Compound & Symmetry & System & Method & Quadrupole coupling eQVzz/h of ²⁵Mg [MHz] & Net spin on the atom (in its Voronoi cell) [electrons] \\
\hline
MgO & Fm-3m & Cr incorporated on the Mg sublattice ($\mathrm{Cr_{Mg}}$), charge 0, spin 2, about D4h symmetry, nucleus: Mg with 6 O at 2.05 to 2.11 Å, 4.23 Å from the atom with the most spin, mean of 4 alike & PBEsol on HSE06 geometries & -2.82 & 0.005 \\